{"compound": "HfTaNbC2", "space_group": "Imm2", "system": "+2% biaxial strain in the (001) plane, other dimensions held", "method": "MS-PBEl", "calculated band gap [eV]": 0.00}
{"compound": "SnAuLa", "space_group": "P63mc, No. 186", "system": "-1% (0001) biaxial strain", "method": "HSE06", "remark": "doubtful: the average over energy may be far from the value at the Fermi level itself, and can even change the other way", "density of states within about 0.2 eV of the Fermi energy [states/eV per atom]": 0.214}
{"compound": "Bi2LuLa5O6", "space_group": "Cm, No. 8", "method": "PBEsol", "V/N [Å³ per atom]": 21.2}
{"compound": "AuPt4", "space_group": "I4/m, No. 87", "method": "r²SCAN", "remark": "without LO-TO splitting", "highest Γ-point phonon frequency [cm^-1]": 164}